CoAgCu6 in P4/mmm, -2% biaxial strain in the (001) plane by DFT-PBEsol → net magnetization 0.15 μB/atom
Li<sub>2</sub>Mn<sub>3</sub>VO<sub>8</sub> in Cmc2<sub>1</sub>, orthorhombic by DFT-r2SCAN → net magnetization 0.86 μB/atom
PtNi<sub>2</sub> in Immm, orthorhombic by optB86b-vdW → net magnetization 0.55 μB/atom
FeMnSSe in R3m, rhombohedral by DFT-PBE → net magnetization 1.25 μB/atom
SrMnAsBi in I4/mmm, tetragonal by DFT-r2SCAN → net magnetization 0.00 μB/atom
ordered Mn<sub>3</sub>In<sub>0.5</sub>Ga<sub>0.5</sub>C in P4/mmm, tetragonal by AM05 → net magnetization 0.97 μB/atom
Sc<sub>3</sub>Fe<sub>2</sub>AlO<sub>9</sub> in Cmmm, orthorhombic by DFT-PBEsol → net magnetization 0.15 μB/atom
Cs<sub>2</sub>TlVF<sub>6</sub> in R-3m, rhombohedral by DFT-r2SCAN → net magnetization 0.20 μB/atom
Ni<sub>2</sub>GeO<sub>4</sub> (nickel germanate) in Fd-3m, cubic, +0.75% equibiaxial strain in (001) by DFT (LDA) → net magnetization 0.57 μB/atom
VMnP in P4/nmm, tetragonal, +3% equibiaxial strain in (110) by DFT-PBE (remark: doubtful) → net magnetization 0.36 μB/atom
SrRuO<sub>3</sub> (SRO) in Imma, orthorhombic by DFT-PBEsol → net magnetization 0.35 μB/atom [experiment: SrRuO3 (GdFeO3-type orthorhombic perovskite, Pnma): saturation moment per atom 0.32 μB (approximate)]
ScHfMn<sub>4</sub> in F-43m, cubic by DFT-PBEsol → net magnetization 0.30 μB/atom
CoFeTe2 in No. 44 by DFT-r2SCAN → net magnetization 0.85 μB/atom
hcp nickel in P6<sub>3</sub>/mmc, hexagonal by SCAN → net magnetization 0.71 μB/atom [experiment: Ni (Fm-3m): saturation moment per atom 0.6 μB (bulk value)]
MoVS<sub>4</sub> in P-6m2, hexagonal, uniaxial strain ∥ [1-100]: +1% by PBE+D3(BJ) → net magnetization 0.13 μB/atom
Pb4AlV3O13 in R3m by DFT-r2SCAN → net magnetization 0.00 μB/atom